Within DFT-r2SCAN, L10 NiPt (space group P4/mmm) (+3% shear deformation between [001] and [100]) is found to have a mean distance to the nearest neighbour of 2.593 Å, a shortest distance from Ni to its first shell of neighbours of 2.593 Å and a longest distance from Ni to its first shell of neighbours of 2.707 Å. CsTlIn2ICl3 (space group Cm) was studied in PET-MAD-S 1.6 (machine-learned potential), where its highest zone-centre vibration of the computed cell equals 198.5 cm⁻¹ and its energy relative to the Pm order equals -1.964 meV/atom.